| compound | system | theory | remark | result |
|---|---|---|---|---|
| beta-trisilicon tetranitride | (O$_{\mathrm{i}}$ + C$_{\mathrm{Si}}$) complex, charge -2, C1 symmetry, local vibrational mode: the 2nd highest of 2 found about its light atoms | r2SCAN meta-GGA | further local modes may be missing; may lie within the host's longitudinal optical band | harmonic wavenumber 1136 1/cm |
| hydroxylated (101) face of α-cristobalite SiO$_{2}$ with 4.9 OH nm⁻² present as single silanols | band of the O-H stretch of weakly hydrogen-bonded OH bonded to Si (one mode per cell) at the reacting site after the step O-HfCl3* + H2S → O-HfCl2(SH)* + HCl (earlier: HfCl4 binds at O-H and loses Cl as HCl), cell covering 1.6 square nanometres | r²SCAN+rVV10 | such values missed their lab check in r2SCAN+rVV10; the product may have lower forms | harmonic wavenumber 3396 1/cm; harmonic vibrational frequency upon H-to-D isotopic substitution 2476 1/cm |
| elemental silicon | (Se$_{\mathrm{Si}}$ + N$_{\mathrm{Si}}$) complex, charge 0, C3v symmetry, local vibrational mode: the only one, 2-fold degenerate | PBEsol at r²SCAN's lattice | - | harmonic vibrational frequency (64-site supercell, single k-point) 652 1/cm |
| hydroxylated monoclinic HfO2(-111), with 2.3 terminal OH and 2.3 bridging OH per nm² | band of the Hf-Cl stretch of Cl bonded to Hf (one mode per cell) at the reacting site before the step (O)2HfCl2* + H2O → (O)2HfCl(OH)* + HCl (earlier: HfCl4 binds at O-H and loses Cl as HCl, then the grafted group loses Cl as HCl to another O-H), 1.3 nm² cell | DFT (PBEsol) | such values missed their lab check in r2SCAN+rVV10 | harmonic wavenumber 366 1/cm |
| a-Al$_{2}$O$_{3}$ (7.2 OH/nm²) | band of the bend of OH bonded to Al (one mode per cell) at the reacting site before the step O-H* + SiMe3(NMe2) → O-SiMe3* + HNMe2, cell covering 1.1 square nanometres | DFT (PBEsol) | such values missed their lab check in r2SCAN+rVV10; one small patch, and a learned potential made the glass | harmonic wavenumber 668 1/cm |
| monoclinic zirconium oxide | (N$_{\mathrm{O}}$ + Ge$_{\mathrm{Zr}}$) complex, charge +3, at a 3-fold site of O, C1 symmetry, local vibrational mode: the only one | PBEsol at r²SCAN's lattice | its lab check passed, but had no case like this | harmonic wavenumber 987 1/cm |